rev-vdW-DF2 predicts that the reaction CH3C(CH2)CH2* → CH2CCH2* + CH3* on Al/Cu-terminated η2-CuAl(001) (axes b < c < a) (remark: not checked against measurements) has a Δ_rE for separately adsorbed species of -0.02 eV.
r2SCAN+rVV10 predicts that the reaction O-La(iPrCp)2* + O3 → O-La(iPrCp)(iPrCpO3)* (oxidant's insertion; following O-H* + La(iPrCp)3 → O-La(iPrCp)2* + iPrCpH; the grafted La is bonded to two O and two OH of the surface) on hydroxylated (101) surface of α-cristobalite SiO₂, 4.9 OH nm⁻², all single silanols (1.63 nm² cell) (remark: not checked against measurements; other bonds change too; the reference surface relaxed to a lower form) has a ΔE_rxn from the separated reactants to the product of -2.54 eV.
r2SCAN+rVV10//rev-vdW-DF2 gives the reaction AlH(CH₃)₂Cl(a) + Cu(a) → Al(CH₃)₂Cl(a) + CuH(a) on Al/Cu-terminated (101) θ-CuAl₂ (remark: this method puts whole depositions too far uphill; a bond is so stretched that an adsorbate may be little more than its pieces) a Δ_rE for separately adsorbed species of 0.02 eV.
RPBE//r2SCAN+rVV10 gives the ligand transfer F* + Ga(NMe2)3 → NMe2* + GaF(NMe2)2, which hands NMe2 to a top In atom (originally bonded to 3 O and 3 F) on fluorinated bixbyite In2O3(111), with 3.4 F per nm² (1.78 nm² cell) (remark: not checked against measurements) an overall reaction energy for the lowest-energy surface structure found, separated reactants to separated products of 0.41 eV.